Computed values

Formula, Space group, Case, Method, Remark, Result
cyclo[CH(SiI3)CHCHCHCH] adsorbed on Co/Si-terminated CoSi2(110), -, -, rev-vdW-DF2, this method missed its lab check, "ΔE_ads (negative for stable adsorption) -1.76 eV; E_f (vs. HI(g), SiH4(g), CH4(g), H2(g)) 2.05 eV"
the reaction Si3H8* → SiH3SiH2SiH2* + H* on Ni-terminated δ-Ni2Si(100) (axes b < a < c) precovered with 13.4 Si per nm², -, 1.05 nm² cell, harmonic transition-state theory on r2SCAN+rVV10//rev-vdW-DF2, the same calculation in rev-vdW-DF2 missed its lab check on clean surfaces' barriers; the surface itself rearranges, "log₁₀ of the forward rate constant kf (s⁻¹) at 200 °C 8.7; log₁₀ of the forward rate constant kf (s⁻¹) at 300 °C 9.2; log₁₀ of the forward rate constant kf (s⁻¹) at 400 °C 9.6; log10(k_rev/s⁻¹) at 300 °C, per site at unit coverages -6.5; base-10 logarithm of the reactive sticking coefficient at 300 °C -2.4"
AlN in the zinc blende structure with magnesium occupying 18.8% of the cation sites and compensating vacancies at 6.25% of the nitrogen sites, -, "stress-free, one quasi-random Al39Mg9N45 cell", GGA-PBEsol, not checked against measurements, ΔE vs. wurtzite (B4) 98.7 meV per formula unit
V_S–2F complex near the a-HfO2/monolayer MoS2 interface, -, 1.5 Å into the monolayer MoS2 from interface 1, r2SCAN+rVV10, one site in one model; not checked against measurements, binding energy (positive if bound) relative to 2 separate atoms of interstitial F 0.3 Å into the monolayer MoS2 (Fermi level at the VBM of monolayer MoS2) 2.54 eV; binding energy (positive if bound) relative to 2 separate atoms of interstitial F 0.3 Å into the monolayer MoS2 (Fermi level at mid-gap of monolayer MoS2) 0.81 eV
Pt2Si, I4/mmm, "free-standing 1.09 nm diameter [100] nanowire, 24 atoms per repeat, as Pt16Si8", r²SCAN, -, average relaxation-induced bond strain with respect to the ideal as-cut geometry -1.3 %; maximum wire width measured from nucleus to nucleus 10.0 angstrom
dissociation of adsorbed N2O into adsorbed N2 and O on N(CH3)2-precovered Mo(110) (4.5 N(CH3)2 per nm²), -, 1.12 nm² cell, optB88-vdW//rev-vdW-DF2, not checked against measurements; an adsorbed state may be short-lived; it may split as it lands, reaction energy for separately adsorbed reactants and products -3.42 eV
o-HfO2, #29, "(C_O–N_O) defect complex, charge 0, spin 1/2, on the O site with 4 Hf at a mean 2.18 Å and the O site with 4 Hf at a mean 2.18 Å, about C1 symmetry, nucleus: O with 3 Hf at 2.04 to 2.15 Å, 2.73 Å from the atom with the most spin", r2SCAN on HSE06 geometries, the electron may be partly the host's own; in a test radical the isotropic part was over 25% off the all-electron value, "Fermi contact hyperfine coupling a_iso of ¹⁷O -10.4 MHz; axial component of the ¹⁷O hyperfine tensor, (A∥ − A_iso)/2 -4.75 MHz"
amorphous indium-zinc oxide (5:1 In:Zn), -, "O atom (bonded to 3 In and 1 Zn at 2.04 to 2.39 Å), defect-free, quenched sample 3", HSE06 on r2SCAN geometries, such values missed their lab check; a learned potential made the glass, C_Q (e²qQ/h) of ¹⁷O 3.96 MHz
gaseous Hf(NMe2)3, -, name: tris(dimethylamido)hafnium, binary-encounter-Bethe (BEB) theory on G0W0 levels//ωB97X-D3(BJ), not checked against measurements, total electron-impact ionization cross section at the peak 32.3 Å²; electron energy E_max at peak ionization cross section 70 eV
amorphous indium gallium zinc oxide with an atomic ratio of In:Ga:Zn = 2:1:3, -, "O atom (bonded to 2 In and 2 Zn; 3.16 Å from the defect) at an O vacancy holding one H (charge +1; as H on metal; the missing O was bonded to 3 In and 1 Zn; nearest metals In at 2.0 Å, Zn at 2.3 Å, In at 2.4 Å, In at 2.5 Å and Zn at 2.8 Å)", r²SCAN, such values missed their lab check; a learned potential made the glass, C_Q (e²qQ/h) of ¹⁷O -2.13 MHz; quadrupole asymmetry parameter η 0.24
sphalerite ZnSe, -, "(Li_Zn–V_Se) defect complex, in its lowest form at each charge", HSE, not checked against measurements, "P_min (q = -1, EF at VBM), lowest principal value of the elastic dipole tensor Pij (P > 0 for expansion) -10.9 eV; intermediate principal value of the elastic dipole tensor (positive = expansive) for charge state -1, Fermi level at the VBM -5.7 eV; elastic dipole tensor, max. principal value (q = -1, EF at VBM, > 0 for expansion) -4.1 eV"
amorphous SiO2 slab carrying 4.1 F atoms per nm² of surface, -, "etch step (*O)SiF3 + CHF3(g) → *OCHF2 + SiF4(g) (CHF3 breaking the last Si-O back bond; once the site has reacted with 2 HF), at the Si that starts bonded to F at 1.56, F at 1.57, F at 1.57 and O at 1.60 Å, whose 1.60 Å bond breaks, 1.45 nm² cell", HSE06-D3(BJ)//r2SCAN+rVV10 with a CCSD(T) cluster correction, "not checked against measurements; a better way to the gas may need less; one patch of a glass that a learned potential made; one site of one small amorphous model; the surface is metastable, as it has a lower form", desorption energy E_des of the volatile product 0.26 eV